DFT results

## TiAg (Pmma, No. 51), -2.4% biaxial strain in the (010) plane
PET-OMat-S (machine-learned potential) results
softest optical mode frequency at q = 0 (negative if unstable): 96.77 cm^-1

## CdCN2 (R-3m), +1.5% uniaxial strain along [11-20]
PBEsol results
softest optical mode frequency at q = 0 (negative if unstable): 182.3 cm^-1
average ε∞: 4.611
direction-averaged n(0): 2.147

## gamma-nickel(II) orthosilicate, +1.5% biaxial strain in the (111) plane
PBEsol results
softest optical mode frequency at q = 0 (negative if unstable): 157.4 cm^-1

## Nb6Cu3Ag (Amm2, No. 38), -2.25% biaxial strain in the (010) plane, other dimensions held
r²SCAN results
softest optical mode frequency at q = 0 (negative if unstable): 54.62 cm^-1

## MnFeInGa (Pmmm, No. 47), -1% biaxial strain in the (010) plane
r²SCAN results
softest optical mode frequency at q = 0 (negative if unstable): 112.2 cm^-1

## Na3GaP2O8 (C2/m, No. 12)
r²SCAN results
softest optical mode frequency at q = 0 (negative if unstable): 75.56 cm^-1
average ε∞: 2.625
direction-averaged n(0): 1.620

## Hg4CdSeTe4 (R3m, No. 160)
PBEsol results
softest optical mode frequency at q = 0 (negative if unstable): 16.13 cm^-1

## Ba2Te2SeS (P1, No. 1), +2.4% biaxial strain in the (001) plane, other dimensions held
r²SCAN results
softest optical mode frequency at q = 0 (negative if unstable): 31.30 cm^-1

## Lu2PdAl6 (P-3m1, No. 164)
PBEsol results
softest optical mode frequency at q = 0 (negative if unstable): 83.26 cm^-1
phonon-limited basal-plane resistivity at 300 K: 31.29 μΩ-cm
c-axis electron-phonon resistivity at 300 K: 33.12 μΩ-cm
dimensionless electron–phonon coupling λel-ph: 0.550
300 K electron mean free path: 5.479 nm

## PoAlGaTe4 (I-4)
PBEsol results
softest optical mode frequency at q = 0 (negative if unstable): 62.22 cm^-1
average ε∞: 14.55
direction-averaged n(0): 3.814

## Hf2TiS6 (P-3m1, No. 164), -2% biaxial strain in the (0001) plane
rVV10 results
softest optical mode frequency at q = 0 (negative if unstable): -68.35 cm^-1

## WPt2Ni (Pmmm, No. 47)
PET-OMat-S (machine-learned potential) results
softest optical mode frequency at q = 0 (negative if unstable): 90.71 cm^-1